Calculated properties

r2SCAN meta-GGA predicts that the (110) surface of Pt3Ni [Pmmm] (4.4 Å film) (remark: doubtful) has a spin polarisation near the Fermi level of -28.91 %.

HISS gives a (110) film of Sr2V2O7 (about 12 Å thick (on the ordered crystal's own axes), with S for the outermost O) a computed smallest direct gap of 4.045 eV.

DFT (PBEsol) predicts that Ag substituting for Au in HfZr2PtAu2Al3 [Amm2] (25% Ag) has a density of states within about 0.4 eV of the Fermi level of 0.457 states/eV per atom.

MACE-MPA-0 (machine-learned potential) gives Pb substituting for In in InAsO4 [Cmcm] (1 in 8) a substitution energy of 1.82 eV.

DFT (PBEsol) predicts that tetragonal CaRhGa3 [I4mm, #107] has a computed band gap of 0.00 eV.

DFT (PBEsol) predicts that a neutral argon interstitial in orthorhombic YZrZn [Cmcm, #63] (supercell size: 36 atoms) has a density of states within about 0.4 eV of the Fermi level of 0.764 states/eV per atom.

HSE06 hybrid DFT gives silicon replacing zinc in sphalerite zinc telluride (1 of 16 replaced) a substitution energy of 2.97 eV.

DFT (PBEsol) gives rhombohedral Hf2CoNiSi2 [R3m, #160] a density of states within about 0.4 eV of the Fermi level of 1.025 states/eV per atom, a spin polarisation near the Fermi level of -9.15 % and a largest spin moment on one atom of 0.284 μB.

HSE06 hybrid DFT predicts that a neutral Li interstitial in AgCd3PS6 [Cc] (44-atom cell, from the pure elements) (remark: doubtful: it includes the strain energy of another functional's geometry) has a defect formation energy of -0.19 eV.

r2SCAN meta-GGA gives monoclinic NaYPO4F [C2/m, #12] a lattice constant a of 8.916 Å, a lattice constant b of 6.936 Å and a lattice constant c of 6.472 Å.

vdW-DF2 gives antimony replacing selenium (next to 1 Cd and 3 Hg) in trigonal ordered Cd0.5Hg0.5Se0.75Te0.25 [P3m1, #156] (1 of 12 replaced) (remark: doubtful: it includes the strain energy of another functional's geometry) a substitution energy of 1.49 eV.

rVV10 gives tellurium replacing iodine in orthorhombic ZrIBr2 [Amm2, #38] (1 of 8 replaced) a density of states within about 0.4 eV of the Fermi level of 0.406 states/eV per atom.